the aqueous equilibrium [GeCl5(H2O)]⁻ + Cl⁻ ⇌ [GeCl6]²⁻ + H2O by r2SCAN-D4/SMD//B3LYP-D4 with no outer waters (remark: the same calculation in ωB97M-V/SMD missed its lab check; the method's mean absolute error on like measurements is 8.8 log units) → log10 of the binding constant at 25 °C 2.4
vacancy-compensated Mg-doped Pca2₁ Hf₀.₅Zr₀.₅O₂, Mg on 6.25% of cation sites and vacancies on 3.12% of O sites, (001) film at +2% biaxial strain, one quasi-random Hf15Zr15Mg2O62 cell, single domain, axis 1 the long one and 3 along the polarization as counted from fluorite by LDA (remark: not checked against measurements) → piezoelectric constant e33 -1.45 C/m², piezoelectric constant e31 -1.30 C/m², piezoelectric constant e32 -1.23 C/m², piezoelectric constant e15 -0.15 C/m², piezoelectric constant e24 0.62 C/m²